formula & symmetry & case & functional & remark & result \\
\hline
ScAl₇N₈ & #8 & Au substituting for Al (AuAl), ordered alloy, Wyckoff position 2a, coordinated by 4 N at an average distance of 1.91 Å & DD-RSH-CAM & spin-orbit coupling matters here, and is left out; less sure for a partly filled d or f shell & (+/0) thermodynamic transition level above the valence band edge 1.53 eV; donor ionization energy (+/0) 4.48 eV; acceptor ionization energy (0/-) 2.34 eV; (0/-) thermodynamic transition level below the conduction band edge 3.67 eV; (-/2-) thermodynamic transition level above the valence band edge 2.95 eV; (-/2-) thermodynamic transition level below the conduction band edge 3.06 eV \\
zinc-blende SiGe & #216 & Ge vacancy neighboring C substituting for Si (VGe–CSi), ordered compound, not a random alloy, M_tot(q = 0) = 0 μB, M_tot(q = -1) = 1 μB & HISS & the same atoms are lower as another defect; the spin is unsure; may be a broken-symmetry spin state; this method missed its lab check & acceptor ionization energy (0/-) 0.78 eV; (0/-) thermodynamic transition level below the conduction band edge 0.57 eV \\
an extra La atom in amorphous SiOₓ with x = 1.75 & - & mean over cells' lowest sites & DD-PBE0 on r2SCAN geometries & not checked against measurements; the glass is a bond-switching model & (3+/+) thermodynamic transition level above the valence band edge 2.89 eV; (+/0) thermodynamic transition level above the valence band edge 5.56 eV \\
bixbyite dysprosia & - & Be substituting for Dy (BeDy), lattice site of multiplicity 8 and Wyckoff letter a, bonded to 6 O, bond lengths averaging 2.28 Å & DD-RSH-CAM & the host's gap may be too wide; this method missed its lab check; 4f levels left out & (3+/2+) thermodynamic transition level above the valence band edge 1.94 eV; (3+/2+) thermodynamic transition level below the conduction band edge 4.79 eV; acceptor ionization energy (0/-) 2.39 eV; (0/-) thermodynamic transition level below the conduction band edge 4.33 eV \\
ZrSiO4 & I41/amd & Cr on Zr's site & HSE06 hybrid DFT & less sure for a partly filled d or f shell; the host's gap may be too narrow; this method missed its lab check & (+/0) thermodynamic transition level above the valence band edge 0.58 eV; donor ionization energy (+/0) 5.87 eV; acceptor ionization energy (0/-) 1.30 eV; (0/-) thermodynamic transition level below the conduction band edge 5.16 eV; (-/2-) thermodynamic transition level above the valence band edge 4.37 eV; (-/2-) thermodynamic transition level below the conduction band edge 2.09 eV \\
cubic yttria & #206 & Fe substituting for Y (FeY), at the Y site with 6 O neighbors (average distance 2.28 Å), spin moment 5 μB in the 0 charge state and 4 μB in the -1 charge state & DD-r2SCAN & - & acceptor ionization energy (0/-) 4.13 eV; (0/-) thermodynamic transition level below the conduction band edge 2.69 eV \\
HfZrO₄ (HZO) & #2 & Ce substituting for Hf (CeHf), ordered phase of the alloy & HSE06 hybrid DFT & less sure for a partly filled d or f shell; the host's gap may be too narrow; not checked against measurements & acceptor ionization energy (0/-) 3.58 eV; (0/-) thermodynamic transition level below the conduction band edge 1.87 eV \\
α-quartz GeO2 & P3121 & N on O's site next to Y on Ge's site, in its lowest form at each charge & HSE06 hybrid DFT & the pair may not be bound; its two charges lie on unlike sites or axes; not checked against measurements & acceptor ionization energy (0/-) 3.53 eV; pressure derivative of the (0/-1) level position above the valence-band maximum 23 meV/GPa; pressure coefficient of the (0/-1) transition level relative to the conduction band, as depth below the CBM 33 meV/GPa \\